Computed values

compound & symmetry & theory & absolute value of the nuclear quadrupole coupling constant of strontium [MHz] & maximum strontium nuclear quadrupole resonance (NQR) frequency [MHz] & principal EFG component V_zz at the Ga site [×10²¹ V/m²] & Ga quadrupolar asymmetry parameter η_Q & absolute value of the nuclear quadrupole coupling constant of gallium [MHz] & maximum gallium nuclear quadrupole resonance (NQR) frequency [MHz] \\
\hline
BaGa2Pt2Sr & #164 & DFT (r2SCAN) & 35.9 & 5.98 & 12.9 & 0.00 & 53.5 & 26.7 \\